r²SCAN predicts that orthorhombic Mg$_{3}$Au$_{5}$ (Cmmm) has an elastic constant C$_{44}$ of 22.8 GPa, an elastic constant C$_{55}$ of 33.2 GPa and an elastic constant C$_{66}$ of 59.6 GPa.

r²SCAN gives orthorhombic CoNi$_{2}$Zn$_{3}$ (Cmmm) an enthalpy of formation of -0.15 eV/atom.

r²SCAN predicts that tetragonal Mg$_{2}$RhPd$_{2}$Zn$_{5}$ (P4/mbm) has an avg. Bader charge (Mg) of 1.58 e, an avg. Bader charge (Rh) of -0.72 e, an avg. Bader charge (Pd) of -1.27 e and an avg. Bader charge (Zn) of 0.02 e.

r²SCAN predicts that tetragonal AuGa$_{8}$ (I4/mmm) has an interband part of Im ε(ω) at a photon energy of 0.5 eV of 201, an interband part of Im ε(ω) at a photon energy of 0.75 eV of 148, an interband part of Im ε(ω) at a photon energy of 1 eV of 77, an interband part of Im ε(ω) at a photon energy of 1.25 eV of 56, an interband part of Im ε(ω) at a photon energy of 1.5 eV of 46 and an interband part of Im ε(ω) at a photon energy of 2 eV of 23.

r2SCAN+rVV10 predicts that TcCl4F (P-1) has a net spin moment of 0.00 μB/atom.

r²SCAN predicts that orthorhombic ScInGe (Cmcm) has a magnitude of the In quadrupole coupling constant of 183 MHz, a position of the highest-frequency peak in the indium NQR spectrum of 29.4 MHz, a V$_{zz}$(Ge) of -5.32 ×10²¹ V/m², a germanium electric field gradient (EFG) asymmetry parameter of 0.13, a magnitude of the Ge quadrupole coupling constant of 25.2 MHz and a position of the highest-frequency peak in the germanium NQR spectrum of 4.19 MHz.

r²SCAN predicts that monoclinic HfIn (P2/m) has a DOS at the Fermi level of 0.72 per eV per atom.

r²SCAN gives tetragonal LaIrGeP (P4/nmm) a DOS at the Fermi level of 0.34 per eV per atom.